1. SnSi5 in P2/m, neutral Sn_{Si} (site 2 of 5), tin-rich, 24 atoms/cell: DFT-PBE formation energy 0.44 eV
2. L12 MnPt3 in Pm-3m, neutral H interstitial, 32-atom cell, Mn-rich: PET-OMat-S (machine-learned potential) formation energy 0.45 eV
3. Ni2In3 in P-3m1, neutral Vac_{In} (11-fold site), nickel-rich, 30 atoms/cell: DFT-PBEsol (remark: doubtful) formation energy 1.33 eV
4. Hf4TiCN4 in Cm, neutral C_{N} (site 4 of 4), 30-atom supercell, elemental reference states: PET-MAD-S 1.6 (machine-learned potential) formation energy 1.42 eV
5. Hf2ZrTiO8 in Pm, neutral Vac_{O} (next to 2 Hf and 1 Zr), 24-atom supercell, elemental reference states: DFT-PBE formation energy 5.90 eV
6. In8TeSeS6 in Cm, neutral Vac_{In} (site 3 of 6), 32-atom supercell, elemental reference states: DFT (LDA) (remark: doubtful: it includes the strain energy of another functional's geometry) formation energy 3.42 eV
7. ZrN in P63/mmc, neutral N vacancy, 36-atom cell, N-rich: PET-MAD-S 1.6 (machine-learned potential) formation energy 3.63 eV
8. MgZn2O3 in I-4m2, neutral Vac_{Zn}, 30-atom supercell, elemental reference states: SevenNet-0 (machine-learned potential) formation energy 5.56 eV
9. tetragonal perovskite PbTiO3, neutral Vac_{Ti}, 30-atom supercell, elemental reference states: DFT-PBE (remark: doubtful: it includes the strain energy of another functional's geometry) formation energy 13.67 eV
10. ordered In0.75Al0.25N in P3m1, neutral Vac_{N} (site 4 of 4), 32-atom supercell, elemental reference states: PET-OMat-S (machine-learned potential) formation energy 0.95 eV
11. Sn2GeSiO8 in Cmmm, neutral Vac_{O} (next to 1 Ge, 1 Si and 1 Sn), 24-atom supercell, elemental reference states: DFT-PBE (remark: doubtful: it includes the strain energy of another functional's geometry) formation energy 3.46 eV
12. Ru4PdNi3Si4 in Pm, neutral Vac_{Ru} (site 1 of 4), 24-atom supercell, elemental reference states: DFT-PBEsol formation energy 1.22 eV
13. HfPtSe2Te2 in P3m1, neutral Hf vacancy, 24-atom cell, from the pure elements: r2SCAN+rVV10 (remark: doubtful: it includes the strain energy of another functional's geometry) formation energy 5.11 eV
14. GaSc5N6 in Pm, neutral Vac_{N} (site 5 of 6), 24-atom supercell, elemental reference states: SCAN (remark: doubtful: it includes the strain energy of another functional's geometry) formation energy 3.10 eV
15. ordered InSe0.5S0.5 in P1, neutral Vac_{Se} (site 2 of 4), 32-atom supercell, elemental reference states: SevenNet-l3i5 (machine-learned potential) (remark: doubtful: it includes the strain energy of another functional's geometry) formation energy 1.65 eV
16. Ta6CN2 in P312, neutral Vac_{N} (site 1 of 2), 27-atom supercell, elemental reference states: DFT-PBEsol formation energy 4.06 eV